Computed values

rhombohedral Gd$_6$TeO$_{12}$ in R-3, #148; r²SCAN shifted to the HSE06 gap; ordinary refractive index at 589 nm 2.01; n (E ∥ c, λ = 589 nm) 1.99
Fe2PtAu in Pmmm; r²SCAN; principal component of the electric field gradient at the iron site 4.46 ×10²¹ V/m²; asymmetry parameter of the electric field gradient at Fe 0.29
tetragonal YCoIrB$_2$ (yttrium cobalt iridium boride) in I-4m2, #119; r²SCAN; Y 4d contribution to N(E$_F$) in states per eV per Y atom 0.35; Co 3d contribution to N(E$_F$) in states per eV per Co atom 0.40; Ir 5d contribution to N(E$_F$) in states per eV per Ir atom 0.22; B 2p contribution to N(E$_F$) in states per eV per B atom 0.17
trigonal Ba$_3$YTi$_2$O$_9$ (barium yttrium titanium oxide) in P-3m1, #164; r²SCAN; relative change in magnetic moment per unit volumetric strain, (dM/M)/(dV/V) -0.06; bulk modulus B 134 GPa